DFT (r2SCAN) run on Cd12Be3As2Se13 [#82], large pair separation finished: lattice constant a = 9.296 Å, cell parameter along the c axis = 18.03 Å, shortest As–As distance = 6.136 Å
DFT-PBEsol run on ZrSc6Se8 [#139], v_Se[0] defect (5-fold site), supercell of 30 atoms finished: density of states within about 0.4 eV of the Fermi energy = 0.536 states/eV per atom
EAM (force field) run on (100)-oriented CuPd2Ta surface [#139], slab thickness = 7.7 Å finished: γ_surf = 1.65 J/m²
OFR2 run on Pt2Zr2Se7Te [#156], Sc_Zr defect (site 1 of 2), 1 out of 6 (remark: doubtful: it includes the strain energy of another functional's geometry) finished: energy of substitution = -0.17 eV